Hg₂Zn₃S₂Te₃ in Imm2, No. 44, -2% uniaxial strain along [100]
functional: Stillinger-Weber (force field)
strain-induced change in total energy: 2.121 meV/atom
applied uniaxial stress (σ > 0 for tension): -1.295 GPa